According to r2SCAN meta-GGA, hexagonal GaN (P63mc) with Sn substituting for 2.78% of the Ga atoms (1.2×10²¹ cm⁻³) (periodic neutral impurities, r2SCAN lattice of the undoped host, spin-orbit coupling neglected) (remark: the same calculation in HSE06 missed its lab check) has a calculated Δ(EC − EV) of the pristine host with the same density n of jellium-compensated electrons of -0.023 eV, a blue shift of the absorption edge of the undoped host at the same electron concentration in jellium of 1.509 eV, an optical effective mass for the same electron doping modelled by a uniform neutralising background instead of dopants of 0.462 m_0 and a Drude plasma frequency of the pristine host with the same electron concentration and a uniform compensating background of 1.91 eV. At the HSE06 on r2SCAN geometries level, 4H-SiC (space group P6₃mc) in which B replaces 2.78% of the Si atoms (1.3×10²¹ cm⁻³) (charge-neutral periodic doping, hexagonal site bonded to 4 carbon atoms, cell fixed to the undoped r2SCAN lattice, dopant site symmetry 3m, no spin-orbit interaction) (remark: this method missed its lab check; another form is close in energy, and other methods may prefer it) shows a calculated bandgap shift of the undoped host with the same number of holes and a uniform compensating background of -0.039 eV, an optical mass m_opt with the acceptors replaced by host atoms and jellium at the same hole count of 0.962 m_0 and an unscreened plasma energy of the undoped host at the same hole concentration with a jellium background of 1.39 eV. According to LAK on r2SCAN geometries, F-43m SiGe containing 7.3×10²⁰ cm⁻³ of In_Si defects (3.12% of Si sites) (ordered alloy, periodically repeated neutral dopants, lattice constants fixed at the undoped r2SCAN values, no SOC) (remark: the same calculation in HSE06 missed its lab check) has a calculated bandgap shift of the undoped host with the same number of holes and a uniform compensating background of 0.015 eV, an optical mass m_opt with the acceptors replaced by host atoms and jellium at the same hole count of 0.335 m_0 and an unscreened plasma energy of the undoped host at the same hole concentration with a jellium background of 1.74 eV. According to r2SCAN meta-GGA, GaAs (F-43m) with Mg on 3.12% of the Ga sites (6.9×10²⁰ cm⁻³) (periodic array of neutral dopants, at the undoped r2SCAN lattice, no spin-orbit coupling) (remark: the same calculation in HSE06 missed its lab check) has a calculated bandgap shift of the undoped host with the same number of holes and a uniform compensating background of 0.006 eV, an absorption-edge upshift ΔE (undoped host + jellium, same hole concentration p) of 0.422 eV, an optical mass m_opt with the acceptors replaced by host atoms and jellium at the same hole count of 0.411 m_0 and an unscreened plasma energy of the undoped host at the same hole concentration with a jellium background of 1.52 eV. At the LAK on r2SCAN geometries level, Si3Ge (P-4m2) with Al on 1.04% of the Si sites (3.8×10²⁰ cm⁻³) (ordered alloy, periodic array of neutral dopants, site beside 2 Si and 2 Ge, at the undoped r2SCAN lattice, site symmetry mm2, no spin-orbit coupling) (remark: the same calculation in HSE06 missed its lab check; another form is close in energy, and other methods may prefer it) shows a calculated bandgap shift of the undoped host with the same number of holes and a uniform compensating background of 0.007 eV, an optical mass m_opt with the acceptors replaced by host atoms and jellium at the same hole count of 0.340 m_0 and an unscreened plasma energy of the undoped host at the same hole concentration with a jellium background of 1.24 eV. At the TASK on r2SCAN geometries level, Cd-doped InAs (F-43m, 6.25% of In sites substituted, 1.1×10²¹ cm⁻³) (periodic dopant array, charge state q = 0, cell fixed to the undoped r2SCAN+rVV10 lattice, no SOC) (remark: the same calculation in HSE06 missed its lab check) shows a calculated bandgap shift of the undoped host with the same number of holes and a uniform compensating background of 0.024 eV, an absorption-edge upshift ΔE (undoped host + jellium, same hole concentration p) of 0.595 eV, an optical mass m_opt with the acceptors replaced by host atoms and jellium at the same hole count of 0.490 m_0 and an unscreened plasma energy of the undoped host at the same hole concentration with a jellium background of 1.77 eV. According to r2SCAN meta-GGA, P6_3mc ZnO with a substitutional Sb_Zn concentration of 5.9×10²⁰ cm⁻³ (1.39% of Zn sites) (regular array of uncharged dopant atoms, r2SCAN-optimized cell of the undoped host, site point group 3m, spin-orbit effects omitted) (remark: the same calculation in HSE06 missed its lab check; another form is close in energy, and other methods may prefer it) has a calculated Δ(EC − EV) of the pristine host with the same density n of jellium-compensated electrons of -0.012 eV, a blue shift of the absorption edge of the undoped host at the same electron concentration in jellium of 0.947 eV, an optical effective mass for the same electron doping modelled by a uniform neutralising background instead of dopants of 0.395 m_0 and a Drude plasma frequency of the pristine host with the same electron concentration and a uniform compensating background of 1.43 eV. According to LAK on r2SCAN geometries, P6_3mc GaN with a substitutional Be_Ga concentration of 6.1×10²⁰ cm⁻³ (1.39% of Ga sites) (periodic neutral impurities, r2SCAN lattice of the undoped host, spin-orbit coupling neglected) (remark: the same calculation in HSE06 missed its lab check) has a calculated bandgap shift of the undoped host with the same number of holes and a uniform compensating background of 0.014 eV, an absorption-edge upshift ΔE (undoped host + jellium, same hole concentration p) of 0.184 eV, an optical mass m_opt with the acceptors replaced by host atoms and jellium at the same hole count of 1.49 m_0 and an unscreened plasma energy of the undoped host at the same hole concentration with a jellium background of 0.750 eV.